First-principles data

| crystal | space group | method | result | experiment |
|---|---|---|---|---|
| InAlN₂ | R3m | GGA-PBEsol | mean atomic volume 12.9 Å^3/atom | - |
| barium oxide | P6₃/mmc | GGA-PBE | formation energy per atom -2.46 eV atom⁻¹ | BaO (NaCl type, Fm-3m): formation enthalpy = -553.5 kJ/mol, or -2.868 eV/atom (298 K) |
| SiSn | R-3m | GGA-PBEsol | DOS within ~0.2 eV of E_F 0.252 states/eV per atom; average v_F 4.487 10⁵ m/s; G_Hill 20.48 GPa; Young's modulus (Voigt–Reuss–Hill average) 54.47 GPa; elastic tensor component C11 70.56 GPa; elastic tensor component C12 37.85 GPa | - |
| wurtzite aluminum nitride | P6₃mc | GGA-PBEsol | incompressibility 202 GPa | bulk modulus = 209 GPa (wurtzite, ultrasonics) |